Relaxed structures from a DFT study of these cases:
- an O vacancy with added H near the interface of amorphous HfO2 on amorphous SiO2 (model 2)
- an O vacancy near the interface of amorphous HfO2 on amorphous SiO2 (model 2)

They can include metastable forms and reference structures, such as a clean host or a free molecule. Learned potentials proposed many of the starting structures, and made any amorphous part.

A periodic cell (HHf40O149Si35, charge +3), relaxed in r2SCAN:
225
Lattice="11 0 0 0 11 0 0 0 24.807" pbc="T T T"
O 2.491 5.776 0.027
O 3.118 1.668 0.059
Hf 7.695 1.76 0.256
O 7.23 8.091 0.456
O 4.921 9.422 0.472
O 2.398 9.872 0.471
Hf 1.391 0.721 0.652
O 0.792 7.601 0.661
O 8.702 3.314 1.016
Hf 6.656 4.528 1.051
O 5.336 6.157 1.206
Hf 8.69 9.276 1.175
Hf 10.523 4.156 1.442
O 4.574 3.816 1.513
O 8.256 0.185 1.648
O 0.286 2.183 1.634
Hf 4.515 1.838 1.653
Hf 3.373 5.51 1.726
Hf 5.393 8.056 1.807
O 6.546 2.145 2.03
O 3.369 7.694 2.025
Hf 1.524 8.664 2.106
O 1.547 4.457 2.192
O 0.64 10.648 2.231
O 9.982 8.541 2.406
O 2.727 1.239 2.66
O 7.403 5.145 2.707
O 6.802 9.229 2.847
O 10.235 5.492 2.943
O 5.085 0.288 2.955
Hf 7.075 0.375 3.267
Hf 0.66 1.34 3.516
O 1.177 7.216 3.603
O 3.217 5.451 3.883
O 5.399 7.221 3.929
Hf 10.129 7.331 3.94
Hf 1.146 5.112 4.03
O 2.279 9.659 4.163
O 10.861 3.131 4.285
Hf 3.6 0.199 4.35
Hf 7.313 5.475 4.573
O 7.553 1.753 4.691
O 8.261 7.318 4.705
O 10.241 0.699 4.861
Hf 6.556 8.615 4.942
O 7.939 10.152 4.867
O 4.393 1.963 5.049
O 5.586 4.463 5.032
O 1.927 1.339 5.128
O 10.738 8.864 5.24
O 4.972 9.932 5.27
O 10.804 5.976 5.441
Hf 4.388 6.124 5.366
O 8.179 4.034 5.518
Hf 9.444 2.502 5.661
Hf 6.142 2.639 5.877
O 1.801 4.363 5.882
Hf 1.663 8.945 5.906
O 6.392 6.676 6.142
Hf 9.466 10.293 6.135
O 3.025 7.442 6.187
Hf 2.824 2.726 6.283
O 2.863 10.438 6.86
O 6.535 8.96 7.006
O 5.948 0.905 7.058
O 8.816 0.958 7.17
O 4.527 3.218 7.178
Hf 0.222 5.371 7.219
O 10.153 3.596 7.321
O 0.367 10.075 7.431
Hf 4.933 10.118 7.422
O 9.089 8.77 7.544
O 4.442 5.712 7.563
Hf 7.624 7.316 7.698
O 0.998 7.358 7.728
O 7.157 3.219 7.772
O 9.421 6.144 7.956
O 2.195 2.114 8.085
Hf 2.974 6.785 8.299
O 1.938 4.894 8.395
Hf 1.671 0.148 8.607
Hf 5.467 4.173 8.621
O 3.979 8.545 8.595
Hf 7.228 1.21 8.691
O 7.052 5.523 8.811
Hf 10.648 8.52 8.801
Hf 8.791 4.26 8.88
O 5.964 10.556 9.162
O 7.249 7.997 9.502
O 3.436 10.979 9.512
O 5.543 2.309 9.625
Hf 1.419 3.369 9.627
O 0.426 1.487 9.69
O 8.741 2.4 9.687
O 10.768 4.536 9.707
O 1.482 9.342 9.833
O 10.146 9.973 10.216
O 7.945 0.116 10.373
O 5.066 5.081 10.36
O 2.837 6.92 10.396
O 10.629 7.369 10.469
Hf 3.472 8.957 10.558
Hf 9.786 0.922 10.806
O 8.582 5.419 10.843
Hf 6.714 6.423 10.811
Hf 6.632 9.513 10.788
Hf 4.5 1.117 10.899
O 5.198 7.837 11
O 2.24 4.313 11.142
Hf 10.446 5.505 11.471
O 4.799 10.213 11.502
O 2.714 1.657 11.657
Hf 3.632 5.59 11.743
Hf 0.219 8.988 11.768
O 9.993 3.424 11.932
O 7.745 7.946 11.919
O 0.391 0.347 12.162
O 5.953 1.383 12.255
O 2.18 9.069 12.496
O 5.921 5.845 12.649
O 8.609 1.406 12.666
Si 1.655 1.164 12.822
O 0.282 7.09 12.789
O 7.238 10.136 12.856
O 7.501 3.74 13.015
O 4.678 3.808 13.039
O 9.719 9.32 13.013
Si 7.128 0.758 13.103
Si 8.932 2.998 13.059
Si 8.222 8.807 13.197
O 2.715 6.171 13.401
Si 6.137 4.498 13.495
H 4.274 3.126 13.588
O 0.369 4.896 13.616
O 1.169 2.421 13.713
O 2.479 0.223 13.854
Si 1.204 6.305 13.905
Si 2.403 9.626 14.058
O 9.688 3.085 14.486
Si 0.266 3.495 14.496
O 7.853 8.1 14.569
O 6.997 1.064 14.656
O 3.745 8.995 14.652
O 6.206 4.609 15.076
O 1.15 9.289 15.051
O 1.1 6.777 15.437
O 8.452 5.848 15.794
O 5.926 9.922 15.754
Si 6.11 0.506 15.892
O 4.636 1.2 15.906
Si 8.485 7.486 15.94
O 0.783 3.882 15.951
O 9.949 8.114 16.033
Si 4.622 8.989 16.01
Si 0.553 8.169 16.103
Si 7.259 4.842 16.299
O 5.131 7.498 16.317
O 7.739 3.417 16.86
O 2.619 2.444 16.955
O 6.897 0.94 17.224
O 7.567 7.878 17.21
Si 4.083 1.892 17.29
O 3.768 9.539 17.261
Si 1.365 3.365 17.375
O 6.437 5.546 17.486
Si 6.148 7.122 17.533
O 5.251 2.941 17.713
O 0.927 8.366 17.656
Si 6.813 2.463 17.799
O 0.123 2.644 18.14
O 1.953 4.5 18.375
O 3.97 0.835 18.497
Si 3.591 10.288 18.696
O 5.497 7.493 18.919
Si 0.823 9.137 19.108
O 2.076 10.136 19.17
O 10.524 10.102 19.207
O 7.349 2.431 19.291
O 9.571 4.37 19.512
Si 10.56 3.069 19.614
O 4.54 9.706 19.852
Si 2.061 4.417 20.008
O 8.128 10.964 20.118
O 9.708 1.924 20.346
Si 5.172 8.294 20.268
Si 8.124 1.549 20.39
O 0.818 8.159 20.401
Si 9.444 10.055 20.41
O 0.872 3.419 20.503
O 3.492 3.856 20.502
O 7.828 6.257 20.479
O 9.016 8.517 20.465
O 1.839 5.862 20.634
Si 9.051 5.232 20.79
O 6.518 8.548 21.097
O 4.211 7.38 21.176
Si 7.88 7.705 21.223
O 10.288 6.122 21.274
Si 0.734 6.815 21.311
O 5.915 4.14 21.615
O 7.379 1.936 21.771
Si 4.332 3.964 21.878
O 10.057 10.451 21.854
O 8.529 4.264 21.985
Si 7.181 3.448 22.342
O 4.166 2.502 22.632
O 3.865 5.298 22.698
Si 4.276 6.888 22.716
O 8.214 7.556 22.81
O 1.041 6.978 22.891
O 3.85 10.76 23.226
O 5.763 6.94 23.334
Si 10.015 10.854 23.402
O 3.466 8.065 23.532
Si 4.211 1.282 23.67
O 0.422 0.53 23.819
O 8.842 0.906 23.77
O 6.874 3.298 23.941
Si 7.23 7.04 23.977
Si 3.663 9.488 24.278
Si 1.045 6.394 24.412
O 9.722 9.592 24.4
O 7.687 5.674 24.645
O 5.517 1.232 24.679
O 10.946 5.21 24.68

A periodic cell (HHf40O149Si35, charge +3), relaxed in HSE06:
225
Lattice="11 0 0 0 11 0 0 0 24.807" pbc="T T T"
O 3.139 1.665 0.045
O 2.513 5.782 0.026
Hf 7.712 1.759 0.23
O 2.406 9.876 0.45
O 7.242 8.107 0.451
O 4.923 9.423 0.466
Hf 1.412 0.729 0.646
O 0.808 7.6 0.652
O 8.724 3.305 0.995
Hf 6.671 4.519 1.059
Hf 8.738 9.287 1.097
O 5.356 6.153 1.229
Hf 10.54 4.156 1.428
O 4.591 3.813 1.51
O 8.253 0.163 1.617
Hf 4.536 1.837 1.632
O 0.303 2.183 1.632
Hf 3.391 5.508 1.726
Hf 5.4 8.061 1.805
O 6.569 2.141 1.992
O 3.382 7.698 2.02
Hf 1.543 8.666 2.091
O 1.562 4.458 2.184
O 0.657 10.649 2.217
O 9.969 8.55 2.379
O 2.744 1.233 2.639
O 7.412 5.106 2.723
O 10.252 5.498 2.923
O 6.76 9.242 2.868
O 5.104 0.32 2.959
Hf 7.093 0.364 3.255
Hf 0.662 1.34 3.509
O 1.171 7.229 3.578
O 3.219 5.465 3.875
O 5.408 7.211 3.934
Hf 10.126 7.345 3.914
Hf 1.147 5.125 4.011
O 2.288 9.665 4.167
Hf 3.609 0.206 4.335
O 10.858 3.123 4.276
Hf 7.306 5.471 4.579
O 7.548 1.75 4.68
O 8.256 7.311 4.681
O 10.242 0.703 4.855
Hf 6.556 8.617 4.938
O 7.947 10.146 4.858
O 5.579 4.466 5.047
O 1.94 1.341 5.104
O 4.393 1.962 5.053
O 10.741 8.871 5.23
O 4.969 9.936 5.277
O 10.802 5.992 5.408
Hf 4.387 6.128 5.368
O 8.161 4.02 5.528
Hf 9.441 2.499 5.658
Hf 6.144 2.633 5.879
O 1.798 4.366 5.854
Hf 1.665 8.956 5.908
O 6.395 6.682 6.142
Hf 9.47 10.297 6.131
O 3.018 7.445 6.189
Hf 2.825 2.734 6.261
O 2.86 10.438 6.876
O 6.533 8.961 7.006
O 5.958 0.906 7.063
O 8.824 0.972 7.15
O 4.521 3.21 7.181
Hf 0.205 5.396 7.187
O 10.161 3.613 7.325
O 0.365 10.08 7.433
Hf 4.936 10.123 7.423
O 9.096 8.772 7.542
O 4.424 5.71 7.562
Hf 7.624 7.324 7.701
O 0.988 7.374 7.719
O 7.152 3.22 7.781
O 9.415 6.141 7.947
O 2.161 2.114 8.047
Hf 2.964 6.792 8.297
O 1.898 4.921 8.356
Hf 1.675 0.149 8.611
Hf 5.466 4.173 8.615
O 3.968 8.553 8.598
Hf 7.22 1.223 8.703
O 7.05 5.53 8.797
Hf 10.65 8.533 8.808
Hf 8.791 4.268 8.878
O 5.963 10.564 9.167
O 7.272 8.002 9.51
O 3.426 10.99 9.527
O 5.547 2.317 9.632
Hf 1.394 3.381 9.567
O 0.443 1.491 9.708
O 8.754 2.399 9.675
O 10.759 4.555 9.745
O 1.484 9.33 9.837
O 10.161 9.99 10.219
O 5.086 5.099 10.345
O 7.952 0.125 10.371
O 2.856 6.905 10.399
O 10.608 7.386 10.477
Hf 3.476 8.952 10.563
Hf 9.788 0.931 10.811
O 8.55 5.419 10.833
Hf 6.703 6.433 10.804
Hf 6.638 9.517 10.788
Hf 4.501 1.113 10.913
O 2.361 4.207 11.042
O 5.213 7.857 10.979
Hf 10.391 5.525 11.485
O 4.804 10.209 11.501
O 2.753 1.584 11.747
Hf 3.643 5.542 11.729
Hf 0.216 8.995 11.775
O 7.727 7.939 11.94
O 9.951 3.454 11.953
O 0.385 0.338 12.174
O 5.966 1.376 12.252
O 2.169 9.072 12.519
O 5.887 5.83 12.638
O 8.605 1.415 12.678
O 0.271 7.083 12.791
Si 1.646 1.135 12.862
O 7.246 10.136 12.855
O 4.67 3.792 13.047
O 9.712 9.309 13.011
Si 7.13 0.754 13.107
Si 8.913 3.005 13.083
O 7.484 3.745 13.056
Si 8.217 8.805 13.206
O 2.689 6.126 13.366
Si 6.114 4.501 13.507
H 4.263 3.113 13.592
O 0.35 4.886 13.61
O 1.148 2.417 13.707
O 2.413 0.203 13.939
Si 1.193 6.287 13.895
Si 2.373 9.605 14.09
O 9.681 3.08 14.501
Si 0.256 3.488 14.495
O 7.863 8.112 14.585
O 6.981 1.049 14.658
O 3.719 8.978 14.675
O 6.162 4.629 15.084
O 1.123 9.246 15.07
O 1.104 6.747 15.429
O 8.412 5.841 15.792
O 5.905 9.918 15.756
Si 6.097 0.497 15.895
O 4.629 1.195 15.916
O 0.793 3.878 15.94
Si 8.471 7.473 15.952
Si 4.607 8.983 16.023
Si 0.548 8.123 16.118
O 9.946 8.058 16.068
Si 7.221 4.843 16.303
O 5.12 7.496 16.329
O 7.704 3.416 16.848
O 2.616 2.438 16.962
O 6.888 0.934 17.22
O 7.554 7.869 17.217
Si 4.074 1.881 17.299
O 3.769 9.532 17.278
Si 1.368 3.369 17.367
O 6.413 5.545 17.498
Si 6.136 7.12 17.541
O 5.239 2.926 17.726
O 0.936 8.324 17.664
Si 6.801 2.454 17.796
O 0.119 2.663 18.128
O 1.959 4.502 18.365
O 3.953 0.827 18.504
Si 3.584 10.281 18.708
O 5.494 7.502 18.925
Si 0.824 9.113 19.103
O 2.07 10.116 19.171
O 10.523 10.074 19.181
O 7.354 2.425 19.278
O 9.582 4.389 19.511
Si 10.564 3.086 19.602
O 4.533 9.705 19.866
Si 2.066 4.418 19.996
O 8.15 10.972 20.114
O 9.713 1.939 20.325
Si 5.176 8.298 20.275
Si 8.136 1.555 20.377
O 0.817 8.15 20.404
Si 9.467 10.068 20.403
O 0.879 3.421 20.488
O 3.493 3.858 20.496
O 7.847 6.278 20.478
O 9.029 8.539 20.509
O 1.839 5.86 20.622
Si 9.06 5.246 20.788
O 6.523 8.553 21.098
O 4.227 7.375 21.181
Si 7.886 7.716 21.234
O 10.296 6.122 21.287
Si 0.742 6.809 21.312
O 5.915 4.132 21.606
O 7.396 1.944 21.759
O 10.114 10.5 21.818
Si 4.333 3.961 21.867
O 8.525 4.274 21.971
Si 7.186 3.453 22.328
O 4.167 2.499 22.616
O 3.875 5.295 22.689
Si 4.283 6.884 22.717
O 8.204 7.554 22.819
O 1.064 6.968 22.886
O 3.864 10.76 23.213
O 5.761 6.929 23.351
Si 10.059 10.878 23.37
O 3.48 8.07 23.52
Si 4.222 1.281 23.652
O 0.442 0.578 23.808
O 8.853 0.881 23.753
O 6.893 3.304 23.928
Si 7.227 7.037 23.988
Si 3.674 9.491 24.266
O 9.796 9.592 24.344
Si 1.068 6.392 24.409
O 5.53 1.237 24.652
O 10.973 5.207 24.671
O 7.696 5.684 24.665

A periodic cell (HHf40O149Si35, charge +2, net moment 1 μB), relaxed in HSE06:
225
Lattice="11 0 0 0 11 0 0 0 24.807" pbc="T T T"
O 3.136 1.665 0.008
Hf 7.713 1.764 0.265
O 4.941 9.407 0.443
O 2.411 9.887 0.431
O 7.237 8.087 0.469
Hf 1.417 0.736 0.665
O 0.749 7.634 0.705
O 8.723 3.32 1.018
Hf 6.671 4.512 1.089
O 5.352 6.165 1.18
Hf 8.681 9.293 1.167
O 4.572 3.829 1.436
Hf 10.535 4.189 1.434
Hf 4.534 1.852 1.6
O 0.289 2.206 1.649
Hf 3.391 5.532 1.599
O 8.221 0.19 1.674
Hf 5.399 8.054 1.816
O 3.376 7.751 1.948
O 6.546 2.219 1.983
O 1.56 4.487 2.136
Hf 1.56 8.691 2.12
O 0.655 10.653 2.224
O 9.853 8.524 2.466
O 2.748 1.244 2.578
O 7.395 5.183 2.731
O 5.11 0.326 2.91
O 6.752 9.231 2.889
O 10.264 5.487 2.957
Hf 7.072 0.365 3.321
Hf 0.649 1.371 3.525
O 3.245 5.679 3.638
O 1.13 7.275 3.608
O 5.409 7.166 3.931
Hf 1.244 5.178 3.973
Hf 10.076 7.308 3.973
O 2.284 9.64 4.145
Hf 3.608 0.192 4.282
O 10.987 3.172 4.39
Hf 7.175 5.508 4.597
O 7.536 1.775 4.697
O 10.186 0.747 4.8
O 8.223 7.281 4.822
O 7.862 10.142 4.917
O 1.982 1.306 5.035
O 5.483 4.416 5.045
Hf 6.444 8.605 4.993
O 4.452 1.886 5.078
O 10.677 8.88 5.252
O 4.925 9.975 5.282
Hf 4.23 5.998 5.362
O 10.918 5.956 5.448
O 8.082 4.046 5.51
O 2.429 4.526 5.593
Hf 9.431 2.566 5.669
Hf 1.618 8.941 5.895
Hf 6.169 2.654 5.967
Hf 9.433 10.345 6.124
Hf 2.901 2.732 6.178
O 6.232 6.663 6.168
O 2.99 7.447 6.205
O 2.77 10.351 6.88
O 6.012 0.902 7.079
O 8.867 1.064 7.116
O 6.347 8.94 7.052
O 4.501 3.121 7.281
O 10.043 3.746 7.302
Hf 0 5.572 7.318
O 8.932 8.866 7.547
O 0.276 10.111 7.462
Hf 4.846 10.234 7.504
O 1.808 2.145 7.75
O 4.345 5.676 7.684
Hf 7.44 7.349 7.749
O 0.912 7.508 7.735
O 7.1 3.268 7.824
O 9.293 6.321 8.05
O 1.754 5.004 8.161
Hf 2.911 6.841 8.262
Hf 1.671 0.155 8.612
Hf 7.249 1.239 8.741
Hf 5.314 4.144 8.8
O 3.899 8.581 8.765
Hf 10.488 8.603 8.777
Hf 8.694 4.289 8.93
O 6.946 5.54 8.863
O 3.563 0.475 9.093
O 6.011 10.59 9.161
Hf 1.404 3.367 9.343
O 7.155 8.056 9.54
O 10.733 4.586 9.643
O 0.509 1.522 9.746
O 5.761 2.335 9.729
O 8.794 2.418 9.674
O 3.307 3.578 10.018
O 1.626 9.49 9.982
O 10.218 10.036 10.205
O 8.003 0.129 10.389
O 2.852 6.684 10.384
O 10.65 7.43 10.448
O 5.192 5.179 10.612
Hf 9.816 0.987 10.836
Hf 4.399 1.252 10.797
O 8.591 5.384 10.816
Hf 3.46 8.709 10.783
Hf 6.558 9.581 10.806
Hf 6.77 6.474 10.935
O 5.265 7.911 11.206
O 4.583 10.286 11.285
Hf 10.47 5.482 11.44
Hf 3.399 5.072 11.48
O 2.737 1.683 11.843
Hf 0.225 9.003 11.752
O 7.861 8.057 11.858
O 9.984 3.373 11.959
O 0.387 0.396 12.218
O 5.913 1.282 12.169
O 2.151 8.986 12.607
O 8.607 1.354 12.692
O 0.311 7.052 12.748
O 6.453 5.936 12.848
Si 1.644 1.17 12.923
O 7.202 10.137 12.888
O 4.772 3.921 12.97
O 9.762 9.383 13.029
Si 7.084 0.768 13.073
Si 8.955 2.93 13.105
O 7.502 3.59 13.101
O 2.645 5.816 13.183
Si 8.266 8.862 13.181
Si 6.256 4.536 13.524
H 4.338 3.367 13.629
O 0.25 4.888 13.693
O 1.196 2.444 13.822
Si 1.232 6.218 13.819
O 2.404 0.184 13.96
Si 2.346 9.597 14.144
O 9.696 2.995 14.539
O 6.897 1.099 14.619
Si 0.24 3.49 14.569
O 7.931 8.129 14.55
O 3.697 8.96 14.711
O 6.13 4.487 15.115
O 1.104 9.281 15.142
O 1.302 6.775 15.332
O 8.359 5.778 15.72
O 5.902 9.927 15.726
Si 6.07 0.511 15.871
Si 8.499 7.402 15.881
O 4.595 1.186 15.958
O 0.751 3.907 16.021
O 10.02 7.848 16.013
Si 4.625 8.979 16.026
Si 0.604 8.053 16.094
Si 7.195 4.792 16.304
O 5.157 7.497 16.322
O 7.728 3.402 16.899
O 2.636 2.504 17.022
O 6.893 0.916 17.191
O 7.617 7.828 17.166
Si 4.072 1.884 17.341
O 3.81 9.52 17.3
Si 1.361 3.393 17.429
O 6.414 5.535 17.493
Si 6.187 7.119 17.52
O 0.936 8.261 17.658
Si 6.822 2.416 17.811
O 5.263 2.899 17.771
O 0.146 2.628 18.19
O 1.906 4.542 18.439
O 3.924 0.821 18.537
Si 3.592 10.264 18.724
O 5.576 7.544 18.907
Si 0.825 9.071 19.084
O 10.532 10.041 19.199
O 2.074 10.07 19.157
O 7.377 2.357 19.29
O 9.572 4.346 19.532
Si 10.569 3.056 19.652
O 4.537 9.694 19.889
Si 2.049 4.423 20.065
O 8.169 10.927 20.144
Si 5.212 8.292 20.272
Si 8.15 1.509 20.408
O 9.726 1.901 20.372
O 0.817 8.11 20.381
Si 9.487 10.025 20.435
O 3.492 3.856 20.509
O 7.837 6.25 20.506
O 9.049 8.494 20.52
O 0.869 3.413 20.552
Si 9.05 5.213 20.802
O 1.846 5.841 20.755
O 4.271 7.332 21.149
O 6.547 8.552 21.114
O 10.289 6.09 21.284
Si 0.712 6.816 21.345
Si 7.897 7.692 21.259
O 5.936 4.105 21.593
O 7.394 1.91 21.774
Si 4.356 3.948 21.869
O 10.109 10.447 21.865
O 8.535 4.236 21.986
Si 7.191 3.421 22.342
O 4.191 2.48 22.599
O 3.917 5.281 22.702
Si 4.307 6.878 22.702
O 8.223 7.538 22.84
O 0.947 7.086 22.913
O 3.879 10.745 23.195
O 5.782 6.939 23.334
Si 10.038 10.852 23.418
O 3.49 8.073 23.476
Si 4.232 1.263 23.639
O 0.42 0.564 23.84
O 8.837 0.872 23.777
O 6.894 3.286 23.935
Si 7.235 7.023 24.005
Si 3.683 9.482 24.258
Si 0.985 6.463 24.418
O 9.755 9.59 24.412
O 5.534 1.22 24.648
O 10.905 5.265 24.675
O 7.69 5.658 24.662
O 2.442 5.841 24.746

A periodic cell (HHf40O149Si35, net moment 1 μB), relaxed in HSE06:
225
Lattice="11 0 0 0 11 0 0 0 24.807" pbc="T T T"
O 3.122 1.665 -0.001
Hf 7.737 1.76 0.303
O 7.256 8.026 0.494
O 4.967 9.372 0.45
O 2.437 9.893 0.458
Hf 1.413 0.731 0.688
O 0.772 7.658 0.689
O 8.748 3.312 1.004
Hf 6.628 4.489 1.064
O 5.344 6.169 1.185
Hf 8.621 9.272 1.302
O 4.536 3.838 1.407
Hf 10.55 4.188 1.457
Hf 4.521 1.859 1.604
Hf 3.384 5.551 1.628
O 8.246 0.232 1.716
O 0.297 2.206 1.656
Hf 5.423 8.042 1.867
O 6.521 2.273 1.963
O 3.386 7.757 1.969
O 1.571 4.49 2.146
Hf 1.551 8.693 2.15
O 0.674 10.662 2.245
O 9.96 8.549 2.474
O 2.753 1.26 2.579
O 7.382 5.14 2.675
O 6.875 9.24 2.807
O 5.114 0.317 2.888
O 10.274 5.476 2.968
Hf 7.066 0.351 3.353
Hf 0.664 1.378 3.554
O 1.162 7.251 3.584
O 3.262 5.662 3.665
O 5.426 7.188 3.942
Hf 1.263 5.169 4
Hf 10.107 7.302 3.987
O 2.277 9.648 4.178
Hf 3.632 0.187 4.301
O 0.003 3.183 4.386
Hf 7.161 5.51 4.539
O 8.224 7.241 4.598
O 7.543 1.783 4.687
O 10.197 0.757 4.804
O 7.867 10.17 4.925
O 5.468 4.416 5.024
O 1.997 1.315 5.051
O 4.458 1.898 5.078
Hf 6.512 8.588 5.111
O 10.668 8.86 5.305
O 4.965 10.055 5.292
Hf 4.262 6.036 5.394
O 8.073 4.053 5.46
O 10.956 5.98 5.468
O 2.412 4.524 5.626
Hf 9.425 2.584 5.664
Hf 6.177 2.684 5.96
Hf 1.626 8.956 5.954
O 6.286 6.64 6.138
Hf 2.912 2.74 6.207
O 3.008 7.477 6.215
Hf 9.429 10.352 6.152
O 2.757 10.376 6.913
O 6.05 0.934 7.079
O 8.899 1.112 7.106
O 6.141 8.903 7.158
O 4.523 3.152 7.28
O 10.001 3.834 7.267
Hf 0.046 5.609 7.354
O 0.286 10.111 7.49
Hf 4.814 10.313 7.535
O 4.375 5.716 7.649
Hf 7.447 7.441 7.719
O 8.868 9.04 7.661
O 1.798 2.19 7.773
O 7.128 3.295 7.8
O 0.969 7.544 7.76
O 9.402 6.515 8.066
O 1.795 5.026 8.206
Hf 2.954 6.868 8.326
Hf 1.666 0.162 8.671
Hf 7.256 1.284 8.749
Hf 5.352 4.201 8.789
O 7.02 5.567 8.835
O 3.867 8.63 8.828
Hf 10.456 8.579 8.77
Hf 8.718 4.31 8.924
O 3.559 0.568 9.075
O 5.982 10.688 9.201
Hf 1.466 3.393 9.394
O 10.746 4.611 9.594
O 7.114 8.123 9.551
O 5.803 2.403 9.734
O 8.805 2.458 9.68
O 0.51 1.558 9.763
O 3.388 3.561 10.016
O 1.665 9.574 10.069
O 10.234 10.037 10.204
O 8.03 0.153 10.373
O 2.876 6.702 10.403
O 5.178 5.342 10.496
O 10.699 7.442 10.453
Hf 9.826 0.991 10.835
Hf 4.407 1.314 10.792
O 8.638 5.428 10.802
Hf 3.467 8.682 10.848
Hf 6.533 9.633 10.818
Hf 6.803 6.524 10.922
H 1.456 4.501 11.269
O 5.302 7.976 11.301
O 4.535 10.331 11.275
Hf 10.512 5.491 11.414
Hf 3.51 4.988 11.579
Hf 0.234 9.02 11.749
O 2.7 1.688 11.807
O 7.917 8.095 11.842
O 9.984 3.42 11.963
O 5.967 1.246 12.107
O 0.378 0.403 12.222
O 8.645 1.367 12.704
O 2.126 8.983 12.659
O 4.766 3.979 12.774
O 6.543 5.922 12.807
O 0.289 7.061 12.76
Si 1.64 1.183 12.913
O 7.235 10.155 12.901
Si 7.114 0.787 13.06
Si 8.938 2.969 13.092
O 7.46 3.545 13.073
O 9.795 9.407 13.064
O 2.683 5.937 13.175
Si 8.298 8.882 13.174
Si 6.16 4.5 13.408
O 0.314 4.902 13.709
O 1.16 2.431 13.829
Si 1.261 6.256 13.809
O 2.393 0.205 13.967
Si 2.323 9.623 14.168
O 9.68 3.062 14.53
O 7.946 8.153 14.549
O 6.878 1.104 14.605
Si 0.24 3.507 14.563
O 3.68 8.992 14.729
O 6.093 4.498 15.026
O 1.096 9.319 15.197
O 1.3 6.804 15.336
O 8.341 5.779 15.688
O 5.913 9.912 15.731
Si 6.071 0.499 15.853
Si 8.488 7.396 15.866
O 4.586 1.136 15.987
O 0.74 3.884 16.038
O 10.008 7.843 16.049
Si 4.62 8.985 16.026
Si 0.593 8.063 16.106
Si 7.148 4.784 16.202
O 5.127 7.496 16.318
O 7.698 3.403 16.824
O 2.64 2.48 17.045
O 6.909 0.907 17.167
O 7.593 7.804 17.157
O 3.815 9.52 17.312
Si 4.078 1.861 17.353
Si 1.362 3.369 17.43
O 6.38 5.506 17.425
Si 6.165 7.087 17.495
O 0.928 8.256 17.678
Si 6.838 2.415 17.768
O 5.271 2.872 17.783
O 0.161 2.591 18.206
O 1.902 4.517 18.449
O 3.921 0.812 18.569
Si 3.603 10.251 18.737
O 5.559 7.482 18.9
Si 0.832 9.056 19.104
O 7.446 2.354 19.231
O 2.09 10.043 19.188
O 10.551 10.04 19.241
O 9.602 4.321 19.54
Si 10.587 3.023 19.665
O 4.562 9.665 19.882
Si 2.057 4.398 20.073
O 8.177 10.908 20.129
Si 5.213 8.251 20.259
Si 8.159 1.493 20.379
O 9.741 1.873 20.389
O 0.818 8.084 20.392
O 3.504 3.846 20.519
O 7.85 6.213 20.505
O 9.047 8.465 20.501
Si 9.484 10 20.459
O 0.888 3.377 20.566
Si 9.062 5.179 20.809
O 1.844 5.814 20.761
O 6.555 8.511 21.088
O 4.261 7.318 21.154
O 10.292 6.064 21.297
Si 7.905 7.658 21.255
Si 0.715 6.793 21.358
O 5.945 4.098 21.597
O 7.366 1.889 21.721
Si 4.367 3.937 21.883
O 10.065 10.394 21.909
O 8.546 4.189 21.977
Si 7.193 3.385 22.338
O 4.201 2.465 22.601
O 3.929 5.274 22.709
Si 4.305 6.878 22.715
O 8.225 7.52 22.834
O 0.954 7.07 22.917
O 3.887 10.729 23.207
O 5.784 6.962 23.324
O 3.483 8.072 23.48
Si 9.98 10.824 23.464
O 8.829 0.917 23.747
Si 4.232 1.249 23.654
O 0.39 0.485 23.882
O 6.892 3.235 23.92
Si 7.237 7.007 24.008
Si 3.698 9.47 24.287
Si 0.995 6.466 24.435
O 9.61 9.607 24.472
O 7.655 5.605 24.6
O 5.524 1.201 24.664
O 10.91 5.275 24.694
O 2.45 5.841 24.752
